Computed values

r2SCAN gives Pt7InSn2Bi2 (space group I4/mmm) a mean interband ε″ (800–2500 nm) of 39. r2SCAN gives the yttrium iridium selenide Y₂IrSe (space group R3̄m) a mean interband ε″ (800–2500 nm) of 8.1. r2SCAN predicts that the Ba-Au-Sn compound BaAuSn₂ (space group C2/c) has a mean interband ε″ (800–2500 nm) of 27. r2SCAN gives the Ta-Rh-In compound Ta₃Rh₄In (space group Pmma) a mean interband ε″ (800–2500 nm) of 52.